DFT results

Compound & System & Method & Remark & Result \\
\hline
bare AlN(10-10) & N atom (in C10H24N3W; bonded to C and W) of reacted W(NtBu)2(NMe2)2 (split into C10H24N3W (on Al and N) and C2H6N (on Al)), coverage 0.59 per nm² & r²SCAN ΔSCF on r²SCAN+rVV10 geometries & its lab check passed, but had no case like this; other products may be lower & E$_B$(N 1s) (adsorbate-free surface E$_{vac}$ = 0, calibrated to one experimental line) 403.01 eV; E$_B$(N 1s) − E$_B$(substrate N 1s) 1.90 eV; N 1s XPS shift due to initial-state effects, measured from the substrate's own peak 2.36 eV; ΔBE_final(N 1s) vs. substrate peak -0.46 eV \\
reaction Zr(CH3O)(MeCp)(CH3)* → Zr(CH3O)(MeCp)* + CH3* on Si-terminated ZrSi2(021) (axes c < a < b) & - & r²SCAN+rVV10//rev-vdW-DF2 & the same calculation in rev-vdW-DF2 missed its lab check; DFT didn't follow the whole path & E$_{TS}$ − E$_{IS}$, with the adsorbed reactant as initial state 0.24 eV \\
slab model of the tetragonal Hf$_{0.5}$Zr$_{0.5}$O$_2$ (001) surface (P42/nmc, free-standing, 8 cation layers) & indices defined for lattice constants 3.6, 3.6, 5.2 Å, hafnium and zirconium occupying alternate planes, double-sided adsorption with 2 H$_2$O per side in a 26 Å² cell & HSE06 on r²SCAN+rVV10 geometries & this method missed its lab check; it may have no barrier to the lower form; sensitive to the arrangement of H; only metastable; the k-mesh can miss a band edge & ionization energy from the bulk VBM at the surface with the higher vacuum level 6.93 eV; IP (bulk VBM, lower-vacuum-level side) 6.07 eV \\
a-In-Ga-O (cation ratio In:Ga = 1:1) & O atom (bonded to 1 In and 2 Ga; 3.93 Å from the defect) at interstitial H (charge -1; as a hydroxyl; nearest metals Ga at 2.3 Å, Ga at 2.5 Å, In at 2.6 Å, Ga at 2.6 Å and In at 2.9 Å) & DFT (r2SCAN) & such values missed their lab check; a learned potential made the glass; metals trap two of the electrons, and in HSE06 such forms are almost never as stable as charge +1; includes a lasting rearrangement of the glass & electric quadrupole coupling constant C_Q of the O-17 nucleus 5.56 MHz; asymmetry parameter of the nuclear quadrupole interaction 0.12 \\